Computed values

formula, system, method, remark, core-level Al 2p3/2 binding-energy shift (relative to the substrate's own line) [eV]
amorphous Al2O3 with a surface OH density of 7.2 nm⁻², "surface Al atom (bonded to 6 O; 2.0 Å below the adsorbate-free surface's top heavy atom) beside reacted HCl (split into Cl (on Al) and H (on O)), surface concentration Γ = 0.90 nm⁻²", HSE06 ΔSCF on r²SCAN+rVV10 geometries, "its lab check passed, but had no case like this; one small patch, and a learned potential made the glass; the surface is metastable, as it has a lower form; other products may be lower", 0.83